Task: estimate the HSE06 on r2SCAN+rVV10 geometries result for TiO2 (rutile phase, 8-f.u. supercell, 7 Ti replaced with Sn) (single SQS, relaxed to zero stress) (remark: not checked against measurements).
Answer: total energy minus that of 0.125 rutile TiO2 and 0.875 rutile SnO2 combined 39.9 meV per formula unit